Simulation summary

Cs3AgF5 (P4/mbm, No. 127) / r2SCAN meta-GGA / Ag atomic magnetic moment μ(Ag): 0.53 μB
zircon-type ScAsO4 / HSE06 hybrid DFT / computed min. direct gap: 6.00 eV / computed energy gap including spin-orbit interaction: 6.00 eV